Ni2Si, (100)-oriented slab, about 8 Å thick, with Pt for the outermost Ni by r2SCAN => work function 5.09 eV
HfAs in Cmcm, (001) surface, 17.5 Å film by r2SCAN+SOC => work function 3.28 eV
MnTiBa2Se6, (10-10)-oriented slab, about 12 Å thick, with S for the outermost Se by r2SCAN => work function 4.07 eV
Co8Ta in #139, (101) facet, 9.6 Å film by LDA => work function 4.48 eV
VMo, (001) film, about 12 Å thick ({100} on the underlying cubic axes) by PBEsol+SOC => work function 4.13 eV
InAlSe3, As substituting for Se (next to 3 Al) in a sheet, 2.78% As by HSE06 (remark: doubtful: the k-mesh, or the interpolation on it, may be too coarse) => work function 6.70 eV
Sn2In2Ag in #107, (110) facet, 11.5 Å film by PBEsol => work function 4.02 eV
Al5PdCo4 in #123, (101) facet, 8.3 Å film by r2SCAN+rVV10 => work function 4.23 eV
PdRh2La2 in #71, (100) facet, 6.9 Å film by PBEsol => work function 3.30 eV
TiZr2S3Se3, Sc substituting for Zr (next to 3 S and 3 Se) in a sheet, 1 in 6 by r2SCAN (remark: doubtful) => work function 6.47 eV
ZnPd4Ti4 in #139, (001) facet, 3.8 Å film by HSE06 => work function 3.90 eV
MoAlZrN3 in #107, (110) facet, 6.5 Å film by PBEsol => work function 3.13 eV